Computed values

| Compound | Space group | Method | Long-wavelength refractive index | High-frequency dielectric constant | Refractive index at 589 nm | Long-wavelength birefringence | Birefringence at 589 nm | Abbe number (ν_d) |
|---|---|---|---|---|---|---|---|---|
| LiTl(BF4)2 | R-3, #148 | r²SCAN shifted to the HSE06 gap | 1.48 | 2.20 | 1.50 | 0.004 | 0.004 | 59 |